Simulation summary

Within HSE06 + spin-orbit coupling, the InP–Mg0.8125Hg0.1875Se heterointerface, strained to InP (110) (remark: this method failed a lab check: barrier for electrons) is found to have a ΔE_c (Mg0.8125Hg0.1875Se relative to InP) of 0.268 eV. Within a dielectric-dependent hybrid + spin-orbit coupling, the BaTi0.25Zr0.75O3–KNb0.25Ta0.75O3 heterointerface, strained to PbSnO3 (001) (remark: this method failed a lab check: barrier for electrons) is found to have a ΔE_c (KNb0.25Ta0.75O3 relative to BaTi0.25Zr0.75O3) of -0.671 eV. the Ga0.5In0.5P–In0.5Al0.5As0.125P0.875 heterointerface, strained to GaAs (001) was studied in HSE06 + spin-orbit coupling, where its ΔE_c (In0.5Al0.5As0.125P0.875 relative to Ga0.5In0.5P) equals 0.0500 eV, its ΔE_v (Ga0.5In0.5P relative to In0.5Al0.5As0.125P0.875) equals 0.166 eV, its calculated E_g(Ga0.5In0.5P) equals 1.94 eV and its calculated E_g(In0.5Al0.5As0.125P0.875) equals 2.16 eV. Within a dielectric-dependent hybrid + spin-orbit coupling, the Ag0.5K0.5NbO3–AgNb0.5Ta0.5O3 heterointerface, strained to Ag0.5K0.5NbO3 (001) (remark: this method failed a lab check: barrier for electrons) is found to have a ΔE_c (AgNb0.5Ta0.5O3 relative to Ag0.5K0.5NbO3) of 0.300 eV. the SrTiO3–SrSnO3 heterointerface, strained to LaAl0.25Sc0.75O3 (001) was studied in a dielectric-dependent hybrid + spin-orbit coupling (remark: this method failed a lab check: barrier for electrons), where its ΔE_c (SrSnO3 relative to SrTiO3) equals 0.131 eV. the GaSb–Ga0.5625Al0.4375Sb heterointerface, strained to Al0.25Ga0.75Sb (001) was studied in HSE06 + spin-orbit coupling, where its ΔE_c (Ga0.5625Al0.4375Sb relative to GaSb) equals 0.350 eV, its ΔE_v (GaSb relative to Ga0.5625Al0.4375Sb) equals 0.213 eV, its calculated E_g(GaSb) equals 0.560 eV and its calculated E_g(Ga0.5625Al0.4375Sb) equals 1.12 eV. Within HSE06 + spin-orbit coupling, the Hg0.25Zn0.75S0.375Se0.625–Hg0.3125Zn0.4375Cd0.25S0.9375Se0.0625 heterointerface, strained to Zn0.125Mg0.875S (001) is found to have a ΔE_c (Hg0.3125Zn0.4375Cd0.25S0.9375Se0.0625 relative to Hg0.25Zn0.75S0.375Se0.625) of -0.317 eV, a ΔE_v (Hg0.25Zn0.75S0.375Se0.625 relative to Hg0.3125Zn0.4375Cd0.25S0.9375Se0.0625) of 0.378 eV, a calculated E_g(Hg0.25Zn0.75S0.375Se0.625) of 1.72 eV and a calculated E_g(Hg0.3125Zn0.4375Cd0.25S0.9375Se0.0625) of 1.78 eV. InAs/In0.125Ga0.875As0.3125Sb0.6875 on GaSb(001) was studied in HSE06 + spin-orbit coupling, where its ΔE_c (In0.125Ga0.875As0.3125Sb0.6875 relative to InAs) equals 0.536 eV, its ΔE_v (InAs relative to In0.125Ga0.875As0.3125Sb0.6875) equals -0.497 eV, its calculated E_g(InAs) equals 0.263 eV and its calculated E_g(In0.125Ga0.875As0.3125Sb0.6875) equals 0.302 eV.